DFT results

Li<sub>2</sub>SiSe<sub>2</sub>S (Cmc2<sub>1</sub>, no. 36); MACE-MPA-0 (machine-learned potential); ΔE<sub>f</sub>: -0.9 eV per atom
InAl2As2Sb (Cm); AM05; ΔE<sub>f</sub>: -0.3 eV per atom